[scalar-relativistic LDA] an isolated pair of neutral Li and Xe atoms, lowest electronic state found, classical scattering by the repulsive part of the potential, by centre-of-mass energy (remark: not checked against measurements): transport cross section at 100 eV = 2.49 Å², transport cross section at 300 eV = 1.26 Å², transport cross section at 1000 eV = 0.520 Å², transport cross section at 3000 eV = 0.205 Å²
[PBE0-D3(BJ)//ωB97X-D3(BJ)] gas-phase dissociative electron attachment e⁻ + EtC≡CEt → CH3CH2CCCH2 + CH3⁻, parent molecule: 3-hexyne (remark: not checked against measurements): thermochemical reaction threshold ΔE(0 K) = 3.19 eV
[PBEsol on HSE06 geometries] InGaZnO4 (space group P2/m), F on O's site next to Li on Zn's site, Ga and Zn ordered in rows, charge +1, spin 1/2, on the O site with 3 In and 1 Zn at a mean 2.12 Å, about Cs symmetry, nucleus: O with 1 Ga at 1.93 Å and 3 In at 2.20 to 2.29 Å, 2.73 Å from the atom with the most spin, mean of 2 alike: isotropic ¹⁷O HFCC = 0.61 MHz, axial component of the ¹⁷O hyperfine tensor, (A∥ − A_iso)/2 = -6.14 MHz, ¹⁷O CQ = -1.81 MHz, Voronoi spin population of the atom = 0.036 electrons
[r2SCAN+rVV10] a-Y2O3, reaction Y-O + HF → Y-F + H-O of one molecule with one Y-O bond, one bond selected for low ETS, r = 2.32 Å, CN(attacked Y) = 6 O, CN(leaving O) = 3 Y, θ(Y–O–Y) = 96° and 131° relative to the bond (remark: a learned potential made the glass; other bonds change too; the molecule falls apart with no barrier): ZPVE contribution to the reaction energy ΔEr (w.r.t. the gas-phase reactant and guest-free glass) = 0.11 eV
[LAK on r2SCAN geometries] amorphous In-Ga-Zn oxide (In:Ga:Zn = 3:1:2), O atom (bonded to 2 In and 2 Zn; 3.89 Å from the defect) at interstitial H (charge -1; as H on metal; nearest metals Ga at 1.8 Å, In at 1.8 Å, Zn at 2.9 Å, In at 3.0 Å and In at 3.3 Å) (remark: such values missed their lab check; a learned potential made the glass; usually not the lowest form at this charge): ¹⁷O C_Q = 2.03 MHz
[r2SCAN-D4//ωB97X-D3(BJ)] the gas-phase ion-pair formation e⁻ + TaCl4(NEtMe) → TaCl3(NEtMe)⁺ + Cl⁻ + e⁻ (remark: not checked against measurements): thermochemical reaction threshold ΔE(0 K) = 6.55 eV
[r2SCAN+rVV10//rev-vdW-DF2] reaction Co(iPr-dad)2(g) + SiCl4(g) → CoSi(s) + 4 CH3CHCH2(g) + 4 HCN(g) + 4 HCl(g), iPr-dad: 1,4-diisopropyl-1,4-diazabutadiene (remark: this method missed its lab check, putting depositions too far uphill): reaction energy without zero-point or thermal corrections = 11.28 eV, Gibbs free energy of reaction at 200 °C and 1 bar partial pressure of each gas = 2.37 eV, Gibbs free energy of reaction at 300 °C and 1 bar partial pressure of each gas = 0.73 eV, Gibbs free energy of reaction at 400 °C and 1 bar partial pressure of each gas = -0.90 eV
[r2SCAN] GaAs, H–Be complex (H_i–Be_Ga), charge 0, C3v symmetry, local vibrational mode: the 2nd highest of 4, 2-fold degenerate: mode kinetic energy fraction on the defect Be = 0.90, mode kinetic energy fraction on the defect H = 0.03, fraction of the mode's kinetic energy on an As atom 2.23 Å from the defect's Be (largest fraction among 3 such atoms) = 0.02, kinetic energy distribution (KED) fraction for the 2nd most contributing of 3 As atoms located 2.23 Å from the defect Be = 0.02, fraction of the mode's kinetic energy on an As atom 2.23 Å from the defect's Be (3rd largest fraction among 3 such atoms) = 0.02
[r2SCAN + dilute-defect thermodynamics] ZrSi (space group Cmcm), Zr-on-Si antisite (Zr_Si) (remark: not checked against measurements): effective formation energy at 300 °C in the stoichiometric crystal = 5.19 eV, effective formation energy at 300 °C with 0.2 at.% excess Si = 8.48 eV, effective formation energy at 300 °C with 0.2 at.% excess Zr = 0.65 eV
[HSE06] beta-Si3N4 (space group P63/m), Re on Si's site, net spin 2 μB at charge -5 and 1 μB at charge -6 (remark: an unsure charge correction; such values missed their lab check): Franck–Condon energy EFC in final charge state -5, from the ground-state geometry of initial charge state -6 = 0.73 eV, dimensionless Huang–Rhys coupling constant S for the defect relaxing in charge state -5 from its charge -6 geometry = 13, effective phonon energy at charge -5, -5/-6 configuration coordinate = 45 meV, Franck–Condon energy EFC in final charge state -6, from the ground-state geometry of initial charge state -5 = 0.79 eV, dimensionless Huang–Rhys coupling constant S for the defect relaxing in charge state -6 from its charge -5 geometry = 14, effective phonon energy at charge -6, -5/-6 configuration coordinate = 46 meV
[ωB97M-V/SMD//B3LYP-D4 with 12 explicit outer waters] ligand-exchange equilibrium [Ga(H2O)6]³⁺ + HPO4²⁻ ⇄ [Ga(H2PO4)(OH)(H2O)4]⁺ + H2O in aqueous medium, ligand, in any protonation state: phosphate (remark: this method missed its lab check; the method's mean absolute error on like measurements is 1.8 log units): log10 of the stability constant at 25 °C = 2.9, standard Gibbs free energy of reaction at 25 °C = -16.5 kJ/mol
[CCSD(T)//ωB97X-D3(BJ)] gaseous SeEt2, name: diethylselenium (remark: not checked against measurements; the ion is at best metastable): electron affinity (adiabatic, anion in loosely held pieces) = -0.61 eV, VDE (anion optimizes to a loose complex of fragments) = 1.98 eV
[LAK on r2SCAN geometries] amorphous In-Ga-Zn-O (In:Ga:Zn = 2:2:1), O atom (bonded to 1 In, 1 Ga and 2 Zn at 1.91 to 2.29 Å), pristine, quenched model 4 (remark: such values missed their lab check; a learned potential made the glass): ¹⁷O C_Q = -3.40 MHz
[TASK] an O vacancy near the interface of amorphous Al2O3 on bixbyite In2O3(001), 4.7 Å into the bixbyite In2O3 from interface 1, at a site bonded to 4 In (remark: one site in one model; the same calculation in HSE06 missed its lab check): ε(+2/+1) − E_VBM of bixbyite In2O3 = 2.10 eV, ε(+1/0) − E_VBM of bixbyite In2O3 = 2.22 eV
[r2SCAN] Si, substitutional N (N_Si): no. of unpaired electrons for defect charge 0 = 1, no. of unpaired electrons for defect charge -1 = 0.0, μ_N in the PAW sphere at defect charge state q = 0 = 0.06 Bohr magnetons
[transition-state theory on optB88-vdW//r2SCAN+rVV10] amorphous Ta2O5 with 4.7 OH per nm², bis(ethylcyclopentadienyl)ruthenium adsorbed on a full inhibitor layer of trimethoxy(propyl)silane (bound by Si(nPr)(OMe)3 + H* → SiC5H13O2* + CH4O; 1.6 per nm²), 1.27 nm² cell (remark: not checked against measurements; one patch of a glass that a learned potential made; the slab has a lower form; with estimated vibrations): kB T² d ln k_des/dT for molecular desorption at 250 °C = 1.11 eV, log10 of the molecular desorption rate constant in s⁻¹ at 150 °C = 5.0, log10 of the molecular desorption rate constant in s⁻¹ at 250 °C = 7.6, log10 of the molecular desorption rate constant in s⁻¹ at 350 °C = 9.3